Computed values

Compound; Space group; Case; Functional; Remark; Result
Te₂S; C2; -; PBEsol; -; "lattice constant a 7.084 Å; lattice constant b 4.228 Å; lattice constant c 5.470 Å"
L10 CuNi; P4/mmm; -; PBE; doubtful; density of states within about 0.4 eV of the Fermi level 1.167 states/eV per atom
InGa₅AsSb₅; Cm; -; PET-OMat-S (machine-learned potential); -; "shear modulus (Hill average) 26.53 GPa; Young's modulus (Hill average) 66.18 GPa; highest zone-centre vibration of the computed cell 222.8 cm⁻¹; energy of mixing from Ga6AsSb5 and In6AsSb5 in the Cm structure 7.503 meV/atom; Poisson's ratio (Hill average) 0.247; Vickers hardness (empirical estimate) 4.006 GPa"
HgZn₇S₆Se₂; Cm; V(S)⁰ center (site 6 of 6), 32-atom cell, from the pure elements; r²SCAN+SOC; doubtful: it includes the strain energy of another functional's geometry; formation energy 4.10 eV